- Hf₂TiC₂(001) surface (space group C2/m, #12), d_slab = 11.7 Å: DFT-PBEsol work function 2.94 eV
- Sc6AsS5 (space group C2/m), (010) surface, 16.5 Å film: rev-vdW-DF2 work function 3.20 eV
- CrNi₄(101) surface (space group I4/m, #87), d_slab = 8.7 Å: DFT-PBEsol work function 4.78 eV
- HfAuAg (space group P4/nmm), (100) surface, 10.3 Å film: DFT (r2SCAN) work function 3.78 eV